Relaxed structures from a DFT study of Mn substituting for Si at the coincidence interface of C54 TiSi2(001) with Ti-terminated TiN(111)

They can include metastable forms and reference structures, such as a clean host or a free molecule. Learned potentials proposed many of the starting structures, and made any amorphous part.

A slab (MnN57Si83Ti118, net moment 7.2 μB), relaxed in r2SCAN with the first 59 atoms held:
259
Lattice="11.873 4.1324 0 2.3153 12.3972 0 0 0 33.44" pbc="T T F"
N 5.993 2.881 12.629
N 10.833 10.036 12.637
N 9.554 12.662 12.638
N 11.152 15.067 12.637
N 1.489 0.721 12.671
N 3.136 3.07 12.661
N 10.489 5.062 12.72
N 7.623 5.269 12.656
N 4.684 5.479 12.679
N 1.853 5.725 12.714
N 12.097 7.457 12.729
N 9.222 7.666 12.7
N 6.315 7.886 12.724
N 3.45 8.088 12.681
N 7.937 10.29 12.687
N 5.061 10.464 12.736
N 2.166 10.709 12.698
N 12.441 12.46 12.67
N 6.671 12.865 12.661
Ti 6.109 4.567 13.722
Ti 10.93 11.698 13.731
Ti 4.564 2.109 13.843
Ti 7.717 6.919 13.849
Ti 9.324 9.356 13.83
Ti 5.141 12.143 13.834
Ti 1.655 2.391 13.873
Ti 8.968 4.285 13.901
Ti 3.227 4.673 13.916
Ti 4.81 7.104 13.888
Ti 1.941 7.447 13.91
Ti 12.232 9.164 13.885
Ti 3.497 9.743 13.884
Ti 8.077 11.992 13.892
Ti 2.341 12.381 13.874
Ti 12.467 14.15 13.855
Ti 9.672 14.332 13.866
Ti 10.572 6.721 13.986
Ti 6.492 9.552 13.988
Si 6.182 6.657 16.047
Si 10.833 9.557 16.049
Si 13.532 13.508 16.039
Si 8.488 13.602 16.032
Si 1.203 1.204 16.094
Si 3.486 2.709 16.054
Si 8.522 5.519 16.061
Si 8.543 10.79 16.062
Si 3.856 11.013 16.078
Si 10.798 15.091 16.07
Ti 6.071 3.892 16.218
Si 3.765 5.577 16.19
Si 1.316 6.602 16.196
Ti 10.915 12.4 16.217
Ti 1.279 3.96 16.28
Ti 10.782 3.991 16.3
Ti 3.899 8.213 16.301
Ti 8.494 8.15 16.286
Ti 6.212 12.269 16.264
Si 6.184 9.599 16.443
Si 10.831 6.714 16.457
Ti 4.488 2.155 6.504
Ti 1.608 2.373 6.511
Ti 8.991 4.333 6.507
Ti 6.106 4.551 6.503
Ti 3.222 4.767 6.507
Ti 10.603 6.722 6.513
Ti 7.722 6.941 6.51
Ti 4.84 7.161 6.512
Ti 1.958 7.377 6.51
Ti 12.215 9.114 6.511
Ti 9.335 9.328 6.511
Ti 6.455 9.549 6.514
Ti 3.575 9.77 6.515
Ti 10.95 11.723 6.502
Ti 8.069 11.939 6.505
Ti 5.189 12.158 6.512
Ti 2.312 12.38 6.511
Ti 12.569 14.12 6.505
Ti 9.687 14.336 6.499
N 2.988 1.429 7.669
N 7.487 3.607 7.662
N 4.602 3.824 7.662
N 1.723 4.041 7.671
N 11.983 5.781 7.675
N 9.105 5.998 7.674
N 6.219 6.217 7.67
N 3.337 6.436 7.67
N 10.717 8.386 7.674
N 7.835 8.604 7.674
N 4.955 8.823 7.676
N 2.077 9.044 7.672
N 12.332 10.782 7.669
N 9.449 10.995 7.667
N 6.569 11.213 7.671
N 3.691 11.435 7.677
N 11.066 13.393 7.661
N 8.183 13.608 7.662
N 12.685 15.787 7.67
Ti 1.488 0.704 8.904
Ti 5.984 2.88 8.884
Ti 3.102 3.097 8.897
Ti 10.485 5.057 8.91
Ti 7.602 5.276 8.893
Ti 4.717 5.49 8.892
Ti 1.841 5.707 8.904
Ti 12.099 7.447 8.909
Ti 9.216 7.665 8.908
Ti 6.334 7.882 8.91
Ti 3.455 8.1 8.91
Ti 10.832 10.054 8.895
Ti 7.947 10.27 8.903
Ti 5.069 10.488 8.909
Ti 2.19 10.711 8.903
Ti 12.447 12.45 8.89
Ti 9.564 12.664 8.885
Ti 6.682 12.879 8.895
Ti 11.183 15.062 8.893
N 4.486 2.15 10.164
N 1.604 2.374 10.187
N 8.989 4.336 10.173
N 6.1 4.553 10.16
N 3.214 4.766 10.177
N 10.604 6.72 10.19
N 7.723 6.94 10.186
N 4.831 7.161 10.185
N 1.955 7.378 10.178
N 12.216 9.111 10.184
N 9.33 9.321 10.183
N 6.448 9.542 10.194
N 3.571 9.765 10.191
N 10.947 11.72 10.165
N 8.058 11.936 10.171
N 5.184 12.152 10.183
N 12.565 14.125 10.173
N 9.678 14.332 10.156
N 14.18 16.515 10.19
Ti 7.493 3.609 11.426
Ti 4.593 3.826 11.432
Ti 6.208 6.224 11.443
Ti 12.336 10.777 11.444
Ti 9.438 10.984 11.431
Ti 11.062 13.397 11.429
Ti 8.186 13.605 11.437
Ti 2.983 1.427 11.451
Ti 1.724 4.044 11.482
Ti 11.985 5.787 11.489
Ti 9.107 5.997 11.475
Ti 3.337 6.426 11.472
Ti 10.722 8.378 11.473
Ti 7.82 8.6 11.484
Ti 4.952 8.828 11.498
Ti 2.057 9.044 11.457
Ti 6.563 11.204 11.478
Ti 3.681 11.436 11.461
Ti 12.684 15.79 11.473
Ti 4.931 1.943 18.238
Ti 12.069 14.344 18.238
Si 7.369 3.349 18.297
Si 2.592 3.354 18.339
Si 4.873 4.688 18.313
Ti 7.311 6.075 18.322
Si 2.54 8.792 18.34
Ti 9.692 10.208 18.31
Si 2.578 11.588 18.323
Si 12.118 11.602 18.305
Si 4.857 12.961 18.306
Si 9.622 12.951 18.287
Si 9.638 4.722 18.385
Ti 2.557 6.072 18.39
Ti 12.093 6.054 18.422
Si 4.992 7.455 18.409
Si 9.685 7.469 18.429
Si 7.312 8.811 18.424
Si 12.008 8.813 18.388
Ti 4.902 10.227 18.409
Si 7.354 11.559 18.361
Si 4.993 3.322 20.448
Si 9.721 11.623 20.445
Si 7.242 12.962 20.442
Si 12.008 12.964 20.433
Ti 9.65 14.343 20.443
Si 0.164 0.521 20.509
Ti 2.571 1.943 20.48
Si 2.536 4.678 20.503
Si 7.263 4.668 20.484
Ti 4.941 6.048 20.507
Ti 9.683 6.069 20.531
Si 7.338 7.447 20.519
Si 2.596 7.467 20.499
Si 12.092 7.476 20.505
Si 4.907 8.805 20.509
Si 9.655 8.841 20.503
Ti 2.548 10.206 20.479
Ti 7.307 10.217 20.52
Ti 12.068 10.226 20.48
Si 4.96 11.629 20.503
Si 12.064 15.719 20.456
Si 1.362 2.638 22.62
Si 6.118 2.624 22.608
Ti 3.774 4.008 22.616
Ti 8.527 4.014 22.605
Si 1.408 5.395 22.625
Si 10.932 5.392 22.618
Si 3.718 6.75 22.613
Si 8.46 6.757 22.646
Ti 6.112 8.137 22.64
Ti 10.87 8.139 22.616
Si 3.762 9.531 22.606
Si 8.515 9.509 22.633
Si 6.066 10.891 22.629
Si 10.825 10.886 22.566
Ti 3.721 12.282 22.62
Ti 8.481 12.277 22.579
Ti 13.228 12.28 22.604
Si 6.138 13.659 22.593
Si 10.881 13.671 22.557
Si 13.189 15.014 22.61
Si 6.173 5.41 22.665
Si 1.423 1.277 24.738
Si 3.76 2.598 24.725
Si 1.311 6.767 24.746
Si 10.861 6.751 24.736
Ti 3.726 8.146 24.733
Si 10.865 9.556 24.712
Si 3.712 10.876 24.728
Si 8.47 10.886 24.715
Ti 10.87 12.277 24.686
Si 8.543 13.635 24.727
Si 10.857 14.987 24.715
Ti 1.381 4.007 24.805
Ti 6.134 3.982 24.831
Ti 10.896 4.01 24.77
Si 3.75 5.417 24.771
Si 8.507 5.388 24.753
Si 6.042 6.8 24.831
Ti 8.482 8.146 24.82
Si 6.12 9.529 24.784
Ti 6.109 12.29 24.777
Si 13.305 13.64 24.774
Ti 5.038 1.928 26.821
Si 7.522 3.191 26.842
Si 11.868 8.887 26.828
Si 2.632 11.544 26.823
Si 7.421 11.521 26.83
Si 2.824 3.274 26.87
Si 9.59 4.726 26.875
Si 4.81 4.924 26.927
Ti 2.405 5.99 26.88
Ti 7.304 6.046 26.872
Ti 12.085 6.089 26.856
Si 9.821 7.379 26.853
Si 7.019 8.748 26.922
Si 2.595 8.751 26.949
Ti 9.632 10.17 26.857
Ti 4.924 10.329 26.894
Si 12.01 11.646 26.869
Si 9.699 12.883 26.875
Si 4.796 13.067 26.86
Ti 12.1 14.323 26.874
Mn 4.83 7.466 27.129

A slab (MnN57Si83Ti118, net moment 7.2 μB), relaxed in r2SCAN with the first 59 atoms held:
259
Lattice="11.873 4.1324 0 2.3153 12.3972 0 0 0 33.44" pbc="T T F"
N 5.993 2.881 12.629
N 10.833 10.036 12.637
N 9.554 12.662 12.638
N 11.152 15.067 12.637
N 1.489 0.721 12.671
N 3.136 3.07 12.661
N 10.489 5.062 12.72
N 7.623 5.269 12.656
N 4.684 5.479 12.679
N 1.853 5.725 12.714
N 12.097 7.457 12.729
N 9.222 7.666 12.7
N 6.315 7.886 12.724
N 3.45 8.088 12.681
N 7.937 10.29 12.687
N 5.061 10.464 12.736
N 2.166 10.709 12.698
N 12.441 12.46 12.67
N 6.671 12.865 12.661
Ti 6.109 4.567 13.722
Ti 10.93 11.698 13.731
Ti 4.564 2.109 13.843
Ti 7.717 6.919 13.849
Ti 9.324 9.356 13.83
Ti 5.141 12.143 13.834
Ti 1.655 2.391 13.873
Ti 8.968 4.285 13.901
Ti 3.227 4.673 13.916
Ti 4.81 7.104 13.888
Ti 1.941 7.447 13.91
Ti 12.232 9.164 13.885
Ti 3.497 9.743 13.884
Ti 8.077 11.992 13.892
Ti 2.341 12.381 13.874
Ti 12.467 14.15 13.855
Ti 9.672 14.332 13.866
Ti 10.572 6.721 13.986
Ti 6.492 9.552 13.988
Si 6.182 6.657 16.047
Si 10.833 9.557 16.049
Si 13.532 13.508 16.039
Si 8.488 13.602 16.032
Si 1.203 1.204 16.094
Si 3.486 2.709 16.054
Si 8.522 5.519 16.061
Si 8.543 10.79 16.062
Si 3.856 11.013 16.078
Si 10.798 15.091 16.07
Ti 6.071 3.892 16.218
Si 3.765 5.577 16.19
Si 1.316 6.602 16.196
Ti 10.915 12.4 16.217
Ti 1.279 3.96 16.28
Ti 10.782 3.991 16.3
Ti 3.899 8.213 16.301
Ti 8.494 8.15 16.286
Ti 6.212 12.269 16.264
Si 6.184 9.599 16.443
Si 10.831 6.714 16.457
Ti 4.488 2.155 6.504
Ti 1.608 2.373 6.511
Ti 8.991 4.333 6.506
Ti 6.106 4.551 6.503
Ti 3.222 4.767 6.507
Ti 10.603 6.722 6.513
Ti 7.722 6.941 6.51
Ti 4.84 7.161 6.512
Ti 1.958 7.377 6.51
Ti 12.215 9.114 6.511
Ti 9.335 9.328 6.511
Ti 6.455 9.548 6.514
Ti 3.575 9.77 6.515
Ti 10.95 11.723 6.502
Ti 8.069 11.939 6.505
Ti 5.189 12.158 6.512
Ti 2.312 12.38 6.511
Ti 12.569 14.12 6.505
Ti 9.687 14.336 6.499
N 2.988 1.429 7.669
N 7.487 3.607 7.662
N 4.602 3.824 7.662
N 1.723 4.041 7.671
N 11.983 5.781 7.675
N 9.105 5.998 7.674
N 6.219 6.217 7.67
N 3.337 6.436 7.67
N 10.717 8.386 7.674
N 7.835 8.604 7.674
N 4.955 8.823 7.676
N 2.077 9.044 7.672
N 12.332 10.782 7.669
N 9.449 10.995 7.667
N 6.569 11.213 7.671
N 3.691 11.435 7.677
N 11.066 13.393 7.661
N 8.183 13.608 7.662
N 12.685 15.787 7.67
Ti 1.488 0.704 8.904
Ti 5.984 2.88 8.884
Ti 3.102 3.097 8.897
Ti 10.485 5.057 8.91
Ti 7.602 5.276 8.893
Ti 4.717 5.49 8.892
Ti 1.841 5.707 8.904
Ti 12.099 7.447 8.909
Ti 9.216 7.665 8.908
Ti 6.334 7.882 8.91
Ti 3.455 8.1 8.91
Ti 10.832 10.054 8.895
Ti 7.947 10.27 8.903
Ti 5.069 10.488 8.909
Ti 2.19 10.711 8.903
Ti 12.447 12.45 8.89
Ti 9.564 12.664 8.885
Ti 6.682 12.879 8.895
Ti 11.184 15.062 8.893
N 4.486 2.15 10.164
N 1.604 2.374 10.187
N 8.989 4.336 10.173
N 6.1 4.553 10.16
N 3.214 4.766 10.177
N 10.604 6.72 10.19
N 7.723 6.94 10.186
N 4.831 7.161 10.185
N 1.955 7.378 10.178
N 12.216 9.111 10.184
N 9.33 9.321 10.183
N 6.448 9.542 10.194
N 3.571 9.765 10.191
N 10.947 11.72 10.165
N 8.058 11.936 10.171
N 5.184 12.153 10.183
N 12.565 14.125 10.172
N 9.678 14.332 10.156
N 14.18 16.515 10.19
Ti 7.493 3.609 11.425
Ti 4.593 3.826 11.432
Ti 6.208 6.224 11.443
Ti 12.336 10.777 11.444
Ti 9.438 10.984 11.431
Ti 11.062 13.397 11.428
Ti 8.186 13.605 11.437
Ti 2.983 1.427 11.451
Ti 1.724 4.044 11.482
Ti 11.985 5.787 11.489
Ti 9.107 5.997 11.475
Ti 3.337 6.426 11.472
Ti 10.722 8.378 11.472
Ti 7.82 8.6 11.484
Ti 4.952 8.829 11.498
Ti 2.057 9.044 11.457
Ti 6.563 11.204 11.478
Ti 3.681 11.436 11.461
Ti 12.684 15.79 11.473
Ti 4.93 1.941 18.236
Ti 12.068 14.341 18.238
Si 7.366 3.342 18.29
Si 2.593 3.36 18.341
Si 4.872 4.687 18.31
Ti 7.313 6.074 18.316
Si 2.537 8.793 18.34
Ti 9.692 10.207 18.316
Si 2.576 11.588 18.325
Si 12.117 11.599 18.312
Si 9.621 12.944 18.29
Si 4.857 12.964 18.302
Si 9.641 4.721 18.384
Ti 2.558 6.073 18.392
Ti 12.093 6.058 18.427
Si 4.995 7.455 18.403
Si 9.687 7.472 18.431
Si 7.313 8.81 18.419
Si 12.011 8.815 18.398
Ti 4.899 10.228 18.405
Si 7.354 11.556 18.358
Si 4.99 3.32 20.438
Si 7.248 12.957 20.437
Si 12.006 12.962 20.44
Ti 9.653 14.342 20.44
Si 0.164 0.52 20.511
Ti 2.568 1.945 20.476
Si 2.521 4.684 20.513
Si 7.272 4.665 20.46
Ti 4.93 6.054 20.5
Ti 9.687 6.066 20.529
Si 7.338 7.444 20.505
Si 2.59 7.469 20.505
Si 12.092 7.479 20.522
Si 4.903 8.808 20.501
Si 9.659 8.837 20.518
Ti 2.549 10.203 20.484
Ti 7.314 10.212 20.511
Ti 12.066 10.226 20.499
Si 4.956 11.631 20.491
Si 9.728 11.62 20.462
Si 12.067 15.715 20.451
Si 1.365 2.626 22.643
Si 6.118 2.613 22.589
Ti 3.773 4.009 22.607
Ti 8.522 4.016 22.586
Si 6.173 5.39 22.597
Si 10.941 5.392 22.623
Si 3.704 6.758 22.625
Si 8.473 6.772 22.636
Ti 6.116 8.135 22.617
Ti 10.878 8.148 22.644
Si 3.756 9.51 22.622
Si 8.523 9.527 22.646
Si 6.065 10.883 22.586
Si 10.824 10.88 22.603
Ti 3.728 12.273 22.617
Ti 8.474 12.274 22.594
Ti 13.217 12.276 22.614
Si 6.13 13.664 22.571
Si 10.88 13.666 22.568
Si 13.187 15.023 22.608
Si 1.407 5.411 22.666
Si 3.785 2.592 24.719
Si 3.749 5.391 24.742
Si 8.539 5.397 24.729
Si 6.102 6.744 24.729
Si 10.875 6.725 24.749
Si 6.109 9.55 24.722
Si 3.715 10.874 24.727
Ti 6.108 12.276 24.7
Ti 10.842 12.285 24.716
Si 10.819 15.009 24.701
Si 1.462 1.239 24.758
Ti 1.375 3.989 24.843
Ti 6.135 4.008 24.755
Ti 10.909 4.015 24.779
Si 1.288 6.806 24.813
Ti 3.727 8.141 24.806
Ti 8.497 8.136 24.819
Si 10.871 9.562 24.79
Si 8.423 10.903 24.752
Si 8.549 13.641 24.762
Si 13.235 13.657 24.761
Si 2.766 3.188 26.846
Si 7.434 3.278 26.804
Ti 7.323 6.08 26.849
Ti 12.148 6.056 26.848
Si 5.055 7.372 26.848
Si 7.104 8.875 26.836
Si 2.657 11.508 26.838
Ti 5.034 1.931 26.87
Si 4.834 4.725 26.867
Si 9.591 4.792 26.856
Ti 2.544 6.046 26.863
Si 9.931 7.399 26.887
Si 2.254 8.737 26.903
Si 11.918 9.041 26.946
Ti 9.512 10.121 26.891
Ti 4.874 10.165 26.867
Si 7.258 11.65 26.875
Si 4.942 12.881 26.895
Si 9.71 12.881 26.936
Ti 12.035 14.451 26.871
Mn 11.938 11.586 27.11

A slab (MnN57Si83Ti118, net moment 3.5 μB), relaxed in r2SCAN with the first 59 atoms held:
259
Lattice="11.873 4.1324 0 2.3153 12.3972 0 0 0 33.44" pbc="T T F"
N 5.993 2.881 12.629
N 10.833 10.036 12.637
N 9.554 12.662 12.638
N 11.152 15.067 12.637
N 1.489 0.721 12.671
N 3.136 3.07 12.661
N 10.489 5.062 12.72
N 7.623 5.269 12.656
N 4.684 5.479 12.679
N 1.853 5.725 12.714
N 12.097 7.457 12.729
N 9.222 7.666 12.7
N 6.315 7.886 12.724
N 3.45 8.088 12.681
N 7.937 10.29 12.687
N 5.061 10.464 12.736
N 2.166 10.709 12.698
N 12.441 12.46 12.67
N 6.671 12.865 12.661
Ti 6.109 4.567 13.722
Ti 10.93 11.698 13.731
Ti 4.564 2.109 13.843
Ti 7.717 6.919 13.849
Ti 9.324 9.356 13.83
Ti 5.141 12.143 13.834
Ti 1.655 2.391 13.873
Ti 8.968 4.285 13.901
Ti 3.227 4.673 13.916
Ti 4.81 7.104 13.888
Ti 1.941 7.447 13.91
Ti 12.232 9.164 13.885
Ti 3.497 9.743 13.884
Ti 8.077 11.992 13.892
Ti 2.341 12.381 13.874
Ti 12.467 14.15 13.855
Ti 9.672 14.332 13.866
Ti 10.572 6.721 13.986
Ti 6.492 9.552 13.988
Si 6.182 6.657 16.047
Si 10.833 9.557 16.049
Si 13.532 13.508 16.039
Si 8.488 13.602 16.032
Si 1.203 1.204 16.094
Si 3.486 2.709 16.054
Si 8.522 5.519 16.061
Si 8.543 10.79 16.062
Si 3.856 11.013 16.078
Si 10.798 15.091 16.07
Ti 6.071 3.892 16.218
Si 3.765 5.577 16.19
Si 1.316 6.602 16.196
Ti 10.915 12.4 16.217
Ti 1.279 3.96 16.28
Ti 10.782 3.991 16.3
Ti 3.899 8.213 16.301
Ti 8.494 8.15 16.286
Ti 6.212 12.269 16.264
Si 6.184 9.599 16.443
Si 10.831 6.714 16.457
Mn 7.962 10.261 4.379
Ti 4.489 2.15 6.498
Ti 1.608 2.371 6.507
Ti 8.989 4.333 6.503
Ti 6.107 4.551 6.5
Ti 3.221 4.767 6.504
Ti 10.6 6.726 6.508
Ti 7.724 6.964 6.493
Ti 4.843 7.164 6.506
Ti 1.956 7.378 6.507
Ti 12.21 9.114 6.505
Ti 9.328 9.333 6.538
Ti 6.463 9.553 6.54
Ti 3.579 9.771 6.51
Ti 10.929 11.712 6.485
Ti 8.069 11.928 6.53
Ti 5.207 12.145 6.496
Ti 2.312 12.38 6.508
Ti 12.568 14.118 6.501
Ti 9.685 14.331 6.494
N 2.988 1.426 7.661
N 7.487 3.606 7.657
N 4.603 3.823 7.657
N 1.722 4.041 7.666
N 11.982 5.781 7.671
N 9.102 5.999 7.665
N 6.222 6.218 7.662
N 3.337 6.437 7.665
N 10.725 8.381 7.679
N 7.835 8.6 7.695
N 4.946 8.819 7.68
N 2.077 9.044 7.668
N 12.329 10.784 7.66
N 9.452 10.996 7.688
N 6.566 11.215 7.692
N 3.694 11.436 7.669
N 11.066 13.39 7.653
N 8.184 13.617 7.666
N 12.685 15.787 7.665
Ti 1.49 0.702 8.899
Ti 5.985 2.884 8.882
Ti 3.104 3.097 8.894
Ti 10.486 5.056 8.906
Ti 7.602 5.279 8.888
Ti 4.716 5.492 8.889
Ti 1.84 5.705 8.9
Ti 12.102 7.445 8.907
Ti 9.22 7.661 8.913
Ti 6.33 7.878 8.914
Ti 3.451 8.098 8.908
Ti 10.837 10.052 8.899
Ti 7.946 10.269 8.928
Ti 5.064 10.487 8.913
Ti 2.189 10.71 8.899
Ti 12.443 12.449 8.885
Ti 9.566 12.669 8.889
Ti 6.681 12.884 8.899
Ti 11.183 15.063 8.889
N 4.485 2.153 10.164
N 1.605 2.373 10.185
N 8.989 4.336 10.17
N 6.1 4.555 10.158
N 3.214 4.766 10.174
N 10.606 6.718 10.19
N 7.723 6.939 10.185
N 4.828 7.159 10.184
N 1.953 7.377 10.176
N 12.218 9.109 10.184
N 9.333 9.318 10.189
N 6.445 9.54 10.2
N 3.567 9.765 10.191
N 10.947 11.721 10.165
N 8.058 11.94 10.177
N 5.183 12.153 10.182
N 12.565 14.124 10.169
N 9.678 14.335 10.156
N 14.18 16.514 10.186
Ti 7.494 3.609 11.425
Ti 4.593 3.827 11.431
Ti 6.208 6.223 11.442
Ti 12.337 10.778 11.443
Ti 9.439 10.984 11.433
Ti 11.063 13.397 11.428
Ti 8.186 13.606 11.437
Ti 2.982 1.428 11.45
Ti 1.724 4.044 11.481
Ti 11.985 5.787 11.488
Ti 9.107 5.995 11.474
Ti 3.337 6.426 11.471
Ti 10.723 8.378 11.473
Ti 7.82 8.599 11.486
Ti 4.952 8.828 11.498
Ti 2.056 9.044 11.456
Ti 6.562 11.204 11.48
Ti 3.68 11.436 11.46
Ti 12.684 15.79 11.472
Ti 4.93 1.939 18.235
Ti 12.07 14.343 18.236
Si 2.59 3.349 18.339
Si 7.368 3.342 18.294
Si 4.872 4.683 18.308
Ti 7.311 6.076 18.322
Si 2.541 8.794 18.336
Ti 9.693 10.207 18.313
Si 2.579 11.589 18.322
Si 12.117 11.601 18.308
Si 9.621 12.948 18.291
Si 4.855 12.961 18.308
Si 9.638 4.722 18.384
Ti 2.558 6.071 18.387
Ti 12.09 6.054 18.424
Si 4.993 7.459 18.404
Si 9.686 7.473 18.433
Si 7.314 8.814 18.425
Si 12.009 8.811 18.395
Ti 4.902 10.23 18.41
Si 7.356 11.559 18.362
Si 4.995 3.315 20.438
Si 7.239 12.961 20.446
Si 12.008 12.966 20.435
Ti 9.652 14.342 20.447
Si 0.166 0.519 20.514
Ti 2.573 1.943 20.489
Si 2.531 4.68 20.495
Si 7.268 4.664 20.469
Ti 4.936 6.046 20.49
Ti 9.685 6.065 20.531
Si 2.589 7.47 20.487
Si 7.333 7.452 20.517
Si 12.091 7.472 20.515
Si 4.909 8.806 20.508
Si 9.649 8.841 20.515
Ti 2.55 10.205 20.475
Ti 7.309 10.219 20.521
Ti 12.062 10.227 20.489
Si 4.96 11.629 20.509
Si 9.725 11.62 20.456
Si 12.07 15.715 20.451
Si 1.355 2.622 22.632
Si 6.114 2.617 22.605
Ti 3.764 3.995 22.592
Ti 8.525 4.009 22.587
Si 1.398 5.378 22.619
Si 6.168 5.391 22.624
Si 10.933 5.385 22.629
Si 3.715 6.753 22.585
Si 8.466 6.76 22.634
Ti 10.868 8.142 22.627
Ti 6.12 8.151 22.648
Si 3.766 9.541 22.599
Si 6.073 10.902 22.639
Si 10.824 10.894 22.596
Ti 3.726 12.277 22.633
Ti 8.475 12.281 22.582
Ti 13.233 12.277 22.596
Si 6.133 13.65 22.617
Si 10.883 13.659 22.573
Si 13.189 15.013 22.608
Si 8.522 9.55 22.657
Si 3.755 2.63 24.722
Si 3.739 5.405 24.71
Si 8.507 5.384 24.732
Si 1.322 6.75 24.73
Ti 3.74 8.13 24.709
Si 10.821 9.566 24.733
Si 3.731 10.863 24.745
Si 8.428 10.92 24.741
Ti 10.877 12.293 24.745
Si 13.298 13.638 24.745
Si 10.874 15.005 24.691
Si 1.43 1.243 24.767
Ti 1.34 4.011 24.814
Ti 6.141 3.998 24.8
Ti 10.905 4.001 24.79
Si 6.05 6.742 24.757
Si 10.839 6.748 24.751
Ti 8.471 8.113 24.8
Si 6.175 9.566 24.818
Ti 6.122 12.284 24.805
Si 8.516 13.621 24.761
Ti 4.977 1.972 26.828
Si 7.5 3.083 26.81
Si 2.702 3.243 26.839
Si 4.751 4.748 26.837
Ti 7.243 6.022 26.843
Ti 12.084 6.096 26.849
Ti 9.532 10.217 26.841
Si 2.675 11.562 26.842
Si 12.162 11.615 26.85
Ti 12.103 14.338 26.841
Si 9.521 4.731 26.856
Ti 2.51 6.043 26.865
Si 9.783 7.359 26.883
Si 4.927 7.487 26.888
Si 2.602 8.769 26.891
Si 11.817 8.965 26.875
Ti 4.904 10.189 26.903
Si 9.491 12.866 26.879
Si 4.818 12.996 26.881
Si 7.183 8.817 26.95
